First-principles data

Y2Ge2O7 [C2/m], +1% biaxial strain in the (001) plane | PBEsol+SOC | minimum optical phonon frequency ω_min at the Γ point (imaginary modes negative): -32.23 1/cm
2H delafossite YCuO2, -0.5% biaxial strain in the (0001) plane | r2SCAN meta-GGA | minimum optical phonon frequency ω_min at the Γ point (imaginary modes negative): 38.65 1/cm | direction-averaged optical dielectric constant: 4.647 | long-wavelength refractive index n∞ averaged over polarisation directions: 2.156 | birefringence n∥ − n⊥ relative to the optic axis: -0.154
Zn5CdTe6 [P31m] | DFT (PBEsol) | minimum optical phonon frequency ω_min at the Γ point (imaginary modes negative): 36.71 1/cm
ordered CsCuClI0.5Br0.5 [Amm2], +3% uniaxial strain along [001] | DFT (PBEsol) | minimum optical phonon frequency ω_min at the Γ point (imaginary modes negative): 36.21 1/cm
wurtzite InAs [P6_3mc], +2% uniaxial strain along [11-20], other dimensions held | GFN1-xTB (tight binding) | minimum optical phonon frequency ω_min at the Γ point (imaginary modes negative): 20.25 1/cm
ordered HgS0.6Se0.2Te0.2 [R3m] | DFT (PBEsol) | minimum optical phonon frequency ω_min at the Γ point (imaginary modes negative): 15.30 1/cm
Co3Ga2Al [P4/mmm] | optB88-vdW | minimum optical phonon frequency ω_min at the Γ point (imaginary modes negative): 115.8 1/cm
Pt3Au2Cu [P-3m1], -1.5% uniaxial strain along [1-100] | DFT (PBEsol) | minimum optical phonon frequency ω_min at the Γ point (imaginary modes negative): 28.77 1/cm